Computed values

When Zn-site In (In(Zn)) (site 4 of 5) in Zn5Mg3S5Se3 (Pm) (1 in 10) is calculated with r2SCAN+D3(BJ) (remark: doubtful: it includes the strain energy of another functional's geometry), the substitution energy is 1.81 eV.
When Y-site Lu (Lu(Y)) (next to 4 P) in Y4AsP2 (P21/m) (1 in 16) is calculated with GGA-PBEsol, the substitution energy is 0.32 eV.
We ran r²SCAN on Hf substituting for Nb (site 1 of 2) in NbRh (P2/m) (1 in 12) (remark: doubtful: the cells may differ in a second way, such as a distortion that only some of them made, so their differences needn't come from the stated change) and found that its substitution energy is -0.84 eV.
We ran GGA-PBEsol on Si-site Zn (Zn(Si)) in CdSiP2 chalcopyrite (1 in 8) and found that its substitution energy is 1.76 eV.
We ran HSE06+D3(BJ) on Se-site Sb (Sb(Se)) (site 1 of 3) in W2Nb2S5Se3 (Pm) (1 in 6) and found that its substitution energy is 2.05 eV.
When Mg substituting for Co in Co2HfSi2 (I4/mmm) (1 in 10) is calculated with r2SCAN+rVV10, the substitution energy is 2.43 eV.
We ran r2SCAN+D3(BJ) on Si-site vanadium in beta-MoSi2 (P6222) (1 in 18) and found that its substitution energy is 1.32 eV.
When Ni-site Li (Li(Ni)) (site 2 of 7) in Cu3Ni13 (Amm2) (1 in 26) is calculated with r²SCAN, the substitution energy is 0.17 eV.
When Ti-site Sb (Sb(Ti)) in ZrGa2-type Al2Ti (1 in 12) is calculated with r2SCAN+SOC, the substitution energy is 3.01 eV.
When S-site Br (Br(S)) in alpha-SnS (1 in 16) is calculated with r²SCAN, the substitution energy is 0.66 eV.
We ran HSE on Zr-site Hf (Hf(Zr)) (7-fold site) in Zr5Te4 (I4/m) (1 in 15) (remark: doubtful: it includes the strain energy of another functional's geometry) and found that its substitution energy is 0.45 eV.
We ran WC on Mg-site Zn (Zn(Mg)) in SnCuMgS4 (Imma) (1 in 4) (remark: doubtful: it includes the strain energy of another functional's geometry) and found that its substitution energy is 1.53 eV.
When Zn-site In (In(Zn)) in ZnAu7 (Fm-3m) (1 in 4) is calculated with PBEsol+D3(BJ) (remark: doubtful: it includes the strain energy of another functional's geometry), the substitution energy is -0.15 eV.
When Ta-site vanadium (site 2 of 2) in WNbTa2S8 (P3m1) (1 in 6) is calculated with r2SCAN+rVV10 (remark: doubtful: it includes the strain energy of another functional's geometry), the substitution energy is 0.19 eV.
We ran HSE on Ag-site Au (Au(Ag)) in Al5Ag2Sr (Immm) (1 in 8) and found that its substitution energy is -1.11 eV.
We ran vdW-DF2 on Co-site Ga (Ga(Co)) in inverse Heusler CoFe2Ge (1 in 8) and found that its substitution energy is 1.60 eV.
We ran LDA on Se-site As (As(Se)) (site 1 of 2) in Pb3SSe2 (P-1) (1 in 8) (remark: doubtful: it includes the strain energy of another functional's geometry) and found that its substitution energy is 1.29 eV.
We ran r²SCAN on Ge-site Al (Al(Ge)) in HgEuGeSe4 (Ama2) (1 in 4) and found that its substitution energy is -1.92 eV.
When Cl-site Se (Se(Cl)) (site 4 of 4) in Mo2KO2Cl7 (C2/c) (1 in 14) is calculated with HSE, the substitution energy is 1.84 eV.
When Ag-site Pb (Pb(Ag)) in Cu2AgPS4 (Pmn21) (1 in 4) is calculated with LDA (remark: doubtful: it includes the strain energy of another functional's geometry), the substitution energy is 1.03 eV.
When B-site Ge (Ge(B)) (site 1 of 6) in B8N3P4As (Pmm2) (1 in 32) is calculated with r²SCAN, the substitution energy is 2.84 eV.
We ran GGA-PBEsol on Sn-site Na (Na(Sn)) in SnS2 (I41/amd) (1 in 8) and found that its substitution energy is 1.47 eV.
When Pb-site Ga (Ga(Pb)) (8-fold site) in orthorhombic ZrPbO3 (1 in 8) is calculated with LDA (remark: doubtful: it includes the strain energy of another functional's geometry), the substitution energy is 0.84 eV.
We ran r²SCAN on Si-site As (As(Si)) in RhTi2Si2 (P4/mbm) (1 in 12) and found that its substitution energy is 0.31 eV.
When Zn substituting for Al in GdAlO3 perovskite (Pnma) (1 in 8) is calculated with r²SCAN, the substitution energy is 6.62 eV.
When Zn substituting for Ag in CaAg2In5 (Immm) (1 in 6) is calculated with GGA-PBEsol, the substitution energy is 0.26 eV.
We ran SevenNet-l3i5 (machine-learned potential) on Sn-site Cu (Cu(Sn)) in SnGe6Se3Te4 (Cm) (1 in 4) and found that its substitution energy is 0.65 eV.
We ran r2SCAN+D3(BJ) on Zr-site Pt (Pt(Zr)) in tetragonal ZrO2 (1 in 16) and found that its substitution energy is 10.68 eV.
When B-site P (P(B)) in W3B2 (P4/mbm) (1 in 12) is calculated with r2SCAN+SOC (remark: doubtful: it includes the strain energy of another functional's geometry), the substitution energy is 1.66 eV.
When S-site Br (Br(S)) (next to 1 Hf and 2 Zr) in a sheet of TaZrHfS6 (1 in 18) is calculated with GGA-PBEsol, the substitution energy is -0.03 eV.
We ran HSE on N-site P (P(N)) (site 1 of 3) in TaLaMg2N4 (Pmn21) (1 in 16) and found that its substitution energy is 1.05 eV.
When Ag-site Au (Au(Ag)) in Ga2AgPtSr (Cmme) (1 in 6) is calculated with r2SCAN+rVV10, the substitution energy is -0.75 eV.